Computed values

r²SCAN with a full core hole run on amorphous InGaZnO₄ cooled from the melt at 270 K/ps, O atom (neighbours Ga at 1.78 Å (which has 4 O), Ga at 1.79 Å (5 O)), lower-energy rearrangement of defect-free quenched sample 6, with a broadening of 1 eV, photon energies calibrated to the peak measured for ZnO (remark: such values missed their lab check; a learned potential made the glass) finished: oxygen K-edge photoabsorption onset (defined by σ reaching 0.25 Mb) = 531.94 eV, center of mass of the O K-edge XAS spectrum between 528 and 548 eV = 538.48 eV, position of the 1st of 2 absorption peaks at the O K edge = 534.6 eV, energy of the 2nd of 2 peaks in the O K-edge XANES = 537.7 eV
r²SCAN with a full core hole run on amorphous indium gallium zinc oxide with an atomic ratio of In:Ga:Zn = 2:1:3, O atom (neighbours Zn at 1.99 Å (which has 4 O), In at 2.15 Å (6 O), In at 2.19 Å (5 O), Zn at 2.23 Å (5 O)), defect-free, melt-quenched sample 5, broadened by 1 eV, energy scale aligned to the experimental peak of ZnO (remark: such values missed their lab check; a learned potential made the glass) finished: oxygen K-edge photoabsorption onset (defined by σ reaching 0.25 Mb) = 531.54 eV, center of mass of the O K-edge XAS spectrum between 528 and 548 eV = 538.10 eV, position of the 1st of 3 absorption peaks at the O K edge = 533.2 eV, energy of the 2nd of 3 peaks in the O K-edge XANES = 537.5 eV, O K-edge absorption peak energy (3rd of 3 peaks) = 545.8 eV